Computed values

We ran HSE06 on substitutional Zn on the Ga site in Ga1 Pt1 Rh2 Sc4 [R-3m] (1/4 substitution) and found that its density of states within about 0.4 eV of the Fermi energy is 0.381 states/eV per atom.
We ran LDA on Pt1 Te1 [R-3m] and found that its density of states within about 0.4 eV of the Fermi energy is 0.453 states/eV per atom.
We ran r2SCAN+SOC on a neutral Cu antisite on the Ag site (next to 8 Ag and 4 Cu) in Ag4 Cu1 [I4/mmm] (25-atom host supercell) and found that its density of states within about 0.4 eV of the Fermi energy is 0.255 states/eV per atom.
When Co1 W1 [P-1] is calculated with HSE06, the density of states within about 0.4 eV of the Fermi energy is 0.623 states/eV per atom.
We ran OFR2 on Zr substituting for Ti (site 4 of 4) in HfTi4NbN6 [Pm] (1 in 8) and found that its density of states within about 0.4 eV of the Fermi energy is 0.398 states/eV per atom.
We ran r2SCAN+rVV10 on a neutral N interstitial in YNb2Fe2 [I4/mmm] (25-atom cell) and found that its density of states within about 0.4 eV of the Fermi energy is 0.699 states/eV per atom.
We ran HISS on a neutral Ba vacancy in Ba1 Cu1 Ga4 Pt2 [R-3m] (32-atom host supercell) and found that its density of states within about 0.4 eV of the Fermi energy is 0.291 states/eV per atom.
We ran HSE06 on a neutral Pd vacancy (12-fold site) in Al2 Np1 Pd5 [Fmmm] (32-atom host supercell) and found that its density of states within about 0.4 eV of the Fermi energy is 0.242 states/eV per atom, its total magnetic moment per cell is 0.059 μ_B and its largest on-site spin moment is 3.689 μ_B.